TiSiO4 in I-4 was studied in r²SCAN, where its formation energy from the elements equals -3.1 eV per atom.

tetragonal Ba7O2(O2)5 in I4/mmm, No. 139 was studied in GW (G0W0 from HSE06), where its computed bandgap energy equals 4.0 eV.

rhombohedral CsGeF5 in R-3c, No. 167 was studied in GGA-PBE, where its computed bandgap energy equals 5.6 eV.

rhombohedral HoScS3 in R32, No. 155 was studied in r²SCAN, where its volume per atom equals 23 Å³/atom.

Li2WO4 in R-3 was studied in r²SCAN, where its electronic dielectric permittivity εel (r2SCAN meta-GGA) equals 2.66.

monoclinic CoFeSe4 in P21/c, No. 14 (double counting: fixed, kelvin: 600) was studied in PBEsol+DMFT at 600 K with a fixed double counting, paramagnetic, where its computed paramagnetic-phase band gap from dynamical mean-field theory equals 0.0 eV, its correlation-induced mass enhancement calculated with DMFT equals 2.2, its γ_DMFT per f.u. equals 27.4 mJ/(mol K²), its largest PM-state long-lived site magnetic moment along one axis calculated with DMFT equals 0.8 μ_B and its highest DMFT-calculated instantaneous local moment along the quantization axis equals 1.61 μ_B.

Within r²SCAN, orthorhombic La2GaGe2 in Cmcm, No. 63 is found to have a density ρ of 6.55 g/cm³, a formation energy ΔEcp relative to the most competing phases of 9 meV per atom, an energy of cohesion of 4.57 eV per atom and a N(EF) of 0.36 per eV per atom.

orthorhombic Lu2BeO4 in Pnma, No. 62 was studied in r²SCAN, where its volume per atom equals 12 Å³/atom.